Computed values

We ran r²SCAN+rVV10 on tetragonal TiCoGa5 in P4/mmm, no. 123 and found that its formation energy per atom is -0.3 eV/atom.

We ran r2SCAN meta-GGA on rhombohedral Sc2Cu17 in R-3m, no. 166 and found that its formation energy per atom is -0.1 eV/atom.

When Cu5Sn2Te7 in C2 is calculated with r2SCAN meta-GGA, the formation energy per atom is -0.2 eV/atom.

We ran r²SCANh on Ba16MoTe7O40 in P-1 and found that its formation energy per atom is -2.3 eV/atom.

We ran r2SCAN meta-GGA on Lu2FeAl3 in R-3m and found that its formation energy per atom is -0.4 eV/atom.

We ran r2SCAN meta-GGA on orthorhombic Tm3Co2Si3 in Cmcm, no. 63 and found that its formation energy per atom is -0.8 eV/atom.

When orthorhombic MgRu2P in Cmcm, no. 63 is calculated with r2SCAN meta-GGA, the formation energy per atom is -0.5 eV/atom.

We ran r2SCAN meta-GGA on Li2MgIr in P-43m and found that its formation energy per atom is -0.2 eV/atom.

When KRh4As12 in Im-3 is calculated with r²SCAN+rVV10, the formation energy per atom is -0.5 eV/atom.

When orthorhombic CaPtO3 in Cmcm, no. 63 is calculated with r2SCAN meta-GGA, the formation energy per atom is -1.8 eV/atom.

When trigonal Zr16O in P3m1, no. 156 (treated as non-magnetic) is calculated with r2SCAN meta-GGA, the formation energy per atom is -0.3 eV/atom.

When rhombohedral Bi4Se2S in R-3m, no. 166 is calculated with r²SCAN+D4, the formation energy per atom is -0.3 eV/atom.

We ran r²SCAN+rVV10 on monoclinic Ti7NbS24 in Cm, no. 8 and found that its formation energy per atom is -1.1 eV/atom.

When monoclinic Mg8Cd16Zn7MoSe32 in C2, no. 5 is calculated with r²SCAN+rVV10, the formation energy per atom is -0.9 eV/atom.

When monoclinic LuTiTaO6 in P21/c, no. 14 is calculated with r2SCAN meta-GGA, the formation energy per atom is -3.4 eV/atom.

We ran r2SCAN meta-GGA on cubic AlP and found that its formation energy per atom is -0.8 eV/atom. Experimentally, AlP (F-43m) has a formation enthalpy of -164.5 kJ/mol (298 K, relative to white phosphorus).

When triclinic WTe8Se7O32 in P1, no. 1 is calculated with r2SCAN meta-GGA, the formation energy per atom is -1.0 eV/atom.

When Bi-I (treated as non-magnetic) is calculated with r²SCAN+rVV10, the formation energy per atom is 0.0 eV/atom.

When hexagonal Ba2RhZn in P63/mmc, no. 194 is calculated with vdW-DF-cx, the formation energy per atom is -0.3 eV/atom.

When triclinic Ti4BN2 in P-1, no. 2 is calculated with r2SCAN meta-GGA, the formation energy per atom is -1.4 eV/atom.

We ran r²SCANh on triclinic Li16Tl15CuZn16S32 in P1, no. 1 and found that its formation energy per atom is -1.0 eV/atom.

We ran r2SCAN meta-GGA on hexagonal Sc4SnN3 in P63/mmc, no. 194 and found that its formation energy per atom is -1.8 eV/atom.

When cubic Cu32N in Pm-3m, no. 221 (treated as non-magnetic) is calculated with r2SCAN meta-GGA, the formation energy per atom is 0.1 eV/atom.

We ran r2SCAN meta-GGA on orthorhombic PbB4O7 in Pmn21, no. 31 and found that its formation energy per atom is -2.4 eV/atom. Experiment gives it a formation enthalpy of -2858 kJ/mol, or -2.468 eV/atom (298 K).

When Sc3SeS2 in Immm is calculated with r2SCAN meta-GGA, the formation energy per atom is -2.0 eV/atom.

When triclinic Ag5Se3 in P-1, no. 2 is calculated with r2SCAN meta-GGA, the formation energy per atom is -0.1 eV/atom.

We ran r2SCAN meta-GGA on hexagonal Zr7Pt3 in P63mc, no. 186 and found that its formation energy per atom is -0.7 eV/atom.

We ran r²SCAN+rVV10 on strontianite (SrCO3) in Pnma, no. 62 and found that its formation energy per atom is -2.5 eV/atom. Experiment gives it a formation enthalpy of -1218.4 kJ/mol (298 K).

When orthorhombic Cd3ZnS4 in Pmn21, no. 31 is calculated with r2SCAN meta-GGA, the formation energy per atom is -0.8 eV/atom.

We ran r2SCAN meta-GGA on Ba2AgO3 in Immm and found that its formation energy per atom is -2.0 eV/atom.

When triclinic RbCdGeAs2 in P-1, no. 2 is calculated with r²SCAN+rVV10, the formation energy per atom is -0.4 eV/atom.

When tetragonal Al2BiAs in I-42d, no. 122 is calculated with r²SCAN+rVV10, the formation energy per atom is -0.3 eV/atom.